First-principles data

According to Stillinger-Weber (force field), ordered Cd0.5Hg0.5S0.5Te0.5 (Pmm2, orthorhombic) (+1.6% equibiaxial strain in (001), other strain components zero) (remark: without LO-TO splitting) has a highest Γ-point phonon frequency of 358 cm^-1.

According to r2SCAN, ordered Ga0.5Al0.5P0.5Sb0.5 (P-4m2, tetragonal) (at a pressure of 1.5 GPa) (remark: without LO-TO splitting) has a highest Γ-point phonon frequency of 412 cm^-1.

At the LDA level, Y3ZnN (Pmmm, orthorhombic) (remark: without LO-TO splitting) shows a highest Γ-point phonon frequency of 466 cm^-1.

At the PBEsol level, PbSc3 (P6_3/mmc, hexagonal) (remark: without LO-TO splitting) shows a highest Γ-point phonon frequency of 239 cm^-1.

According to PBEsol, Ag2GeO3 (Cc, monoclinic) (remark: without LO-TO splitting) has a highest Γ-point phonon frequency of 784 cm^-1.

At the HSE06 level, AlNaSbH (P6_3mc, hexagonal) (remark: without LO-TO splitting) shows a highest Γ-point phonon frequency of 1674 cm^-1.

According to MACE-MPA-0 (machine-learned potential), PdBaN (P4_2/mmc, tetragonal) (remark: without LO-TO splitting) has a highest Γ-point phonon frequency of 539 cm^-1.

At the PBEsol level, Al5In2As4P3 (R3m, rhombohedral) (+1% equibiaxial strain in (0001), other strain components zero) (remark: without LO-TO splitting) shows a highest Γ-point phonon frequency of 433 cm^-1.

According to PBEsol+D3, LiCa2SbO (P4/mmm) (remark: without LO-TO splitting) has a highest Γ-point phonon frequency of 334 cm^-1.

According to r2SCAN, Bi2ZnSrCs2 (P-4m2, tetragonal) (remark: without LO-TO splitting) has a highest Γ-point phonon frequency of 146 cm^-1.

At the PBEsol level, ordered In0.2Ga0.8As (Imm2, orthorhombic) (remark: without LO-TO splitting) shows a highest Γ-point phonon frequency of 261 cm^-1.

According to r²SCAN+rVV10, ordered HfS1.5Te0.5 (P3m1, trigonal) (remark: without LO-TO splitting) has a highest Γ-point phonon frequency of 319 cm^-1.

According to LDA, Ta2ZrC (Cmmm, orthorhombic) (remark: without LO-TO splitting) has a highest Γ-point phonon frequency of 756 cm^-1.

According to PBEsol, ZnCo2ScGe2 (P-3m1, trigonal) (remark: without LO-TO splitting) has a highest Γ-point phonon frequency of 280 cm^-1.

At the PBEsol level, Al3BN2P2 (P-4m2, tetragonal) (remark: without LO-TO splitting) shows a highest Γ-point phonon frequency of 718 cm^-1.

At the r2SCAN level, Cd3Hg2ZnS6 (P3m1) (remark: without LO-TO splitting) shows a highest Γ-point phonon frequency of 322 cm^-1.